Calculated properties

crystal; space group; case; theory; remark; Hf-177 isotropic HFCC [MHz]; dipolar ¹⁷⁷Hf hyperfine coupling constant T (A∥ = a_iso + 2T) [MHz]
monoclinic hafnium dioxide; P21/c, no. 14; Ta substituting for Hf next to Sc substituting for Hf, charge -1, spin 1/2, about C1 symmetry, nucleus: Hf with 7 O at 2.04 to 2.24 Å, 3.42 Å from the atom with the most spin; r2SCAN on HSE06 geometries; "hardly checked against measurements for such a metal; the isotropic part lacks core polarization"; 19.6; -0.29